Computed values

B-substituted wurtzite Al0.75Sc0.25N (12.5% cation-site substitution), 0 GPa, Al30Sc12B6N48 quasirandom supercell, single configuration by HSE06 hybrid DFT (remark: the same calculation in r2SCAN+rVV10 missed its lab check) => ε∞ (E ⊥ c) 4.77, ε∞,∥ 4.95
wurtzite GaN, Ga-site Re, spin magnetic moments of 2 and 1 μB in charge states +2 and +1, respectively by HISS (remark: such values missed their lab check) => structural relaxation energy of the q = +2 state from the atomic positions of the q = +1 state 0.65 eV, Huang–Rhys S of the final charge state +2 after a vertical transition at the geometry of charge state +1 17, effective phonon energy at charge +2, +2/+1 configuration coordinate 34 meV, structural relaxation energy of the q = +1 state from the atomic positions of the q = +2 state 0.61 eV, Huang–Rhys S of the final charge state +1 after a vertical transition at the geometry of charge state +2 16, effective phonon energy at charge +1, +2/+1 configuration coordinate 33 meV
the gas-phase silylation Ir(CH2CHCH2)(CO)3 + SiH4 → Ir(SiH3)(CO)3 + CH3CHCH2 by r2SCAN-D4//ωB97X-D3(BJ) (remark: not checked against measurements) => ΔHr(T = 298 K) -20.4 kJ mol⁻¹
(101) surface of α-cristobalite SiO2 with 4.9 Q³ silanols/nm², band of the Hf-O stretch of OH bonded to Hf (mixed with the bend of OH bonded to Hf; the 2nd highest in wavenumber of 3 such; one mode per cell) at the reacting site before the step Hf-O-H* + SiCl4 → Hf-O-SiCl3* + HCl (earlier: HfCl4 binds at O-H and loses Cl as HCl, then H2O replaces the grafted group's Cl with OH, releasing HCl (three times)), cell area 1.6 nm² by r2SCAN+rVV10 (remark: less sure, as it couples to atoms that were held) => relative weight of the specified vibration in the band 42 %
4H-SiC [P6_3mc, No. 186], W interstitial, 4H polytype, charge +1, spin 1/2, about C3v symmetry, nucleus: C with 4 Si at 1.88 to 1.89 Å, 5.06 Å from the atom with the most spin, mean of 3 alike by HSE06 hybrid DFT => ¹³C Fermi contact term a 7.33 MHz, axial component b of the carbon-13 hyperfine tensor (A∥ = a + 2b) 0.56 MHz, spin density integrated over the atom's Voronoi cell 0.005 electrons, PAW-sphere s spin population of the atom 0.001 electrons, local p-channel spin population (PAW-sphere projection) 0.003 electrons
C [Fd-3m], under a constant hydrostatic tension of 2 GPa by RPBE => a 3.594 Å; vs observed: C (diamond, Fd-3m) at ambient pressure: a = 3.567 Å (298 K, natural specimen, X-ray diffraction)
Si(110), with one H on each top Si atom, etch step (*Si)(*SiH)2SiH + HF(g) + H2O(g) → (*Si)(*SiH)SiHF + *SiH2 + H2O(g) (HF breaking the Si-Si chain bond, with H2O as the proton's relay), 1.25 nm² cell by RPBE//r2SCAN+rVV10 (remark: r2SCAN+rVV10 missed its lab check on barriers; a lower path may exist) => reaction barrier measured from the adsorbed initial state 2.19 eV, energy of the transition state with respect to the infinitely separated reactants 1.94 eV, reverse activation energy relative to the adsorbed products 1.65 eV
reactant complex of the gas-phase oxidative addition Rh(acac)(CO) + H2O → RhH(acac)(OH)(CO), singlet; acac: acetylacetonate by r2SCAN-D4//ωB97X-D3(BJ) (remark: not checked against measurements) => ΔH_298 with respect to the isolated reactants -106.1 kJ mol⁻¹
Al2O3/RuAl(110) interface with a thin melt-quenched Al2O3 layer on CsCl-type RuAl, surface cell of 101 Å², layer of 50 atoms/nm², ensemble average over 2 samples by r2SCAN meta-GGA (remark: not checked against measurements; a learned potential made the layer) => k∥-conserving fraction of electron reflection 0.53, fraction of electrons undergoing interband reflection 0.37
bare tungsten(110), HfCl4 adsorbed on a full inhibitor layer of thiophene (bound by thiophene → C4H4S*; 2.7 per nm²), less one molecule per cell,, 1.48 nm² supercell by optB88-vdW//r2SCAN+rVV10 (remark: not checked against measurements) => E_ads of the molecule (negative = bound) -2.29 eV
CH3CH(CH2)NC(CH3)NCH(CH3)CH3 adsorbed on Co/Si-terminated CoSi(100) by r2SCAN+rVV10//rev-vdW-DF2 (remark: the same calculation in rev-vdW-DF2 missed its lab check; the slab's lower magnetic state isn't used) => formation energy referenced to gas-phase CH4, NH3 and H2 5.66 eV
amorphous phase of In-Ga-Zn-O with 3:1:2 cation stoichiometry, Ga atom (bonded to 4 O; 3.41 Å from the defect) at an O vacancy holding one H (charge +1; as H on metal; the missing O was bonded to 2 In and 1 Ga; nearest metals Ga at 1.8 Å, In at 2.2 Å, In at 2.4 Å, Ga at 3.4 Å and Zn at 3.5 Å) by r2SCAN meta-GGA (remark: such values missed their lab check; a learned potential made the glass) => ⁷¹Ga NMR quadrupolar coupling parameter C_Q -18.1 MHz, quadrupolar asymmetry parameter ηQ 0.40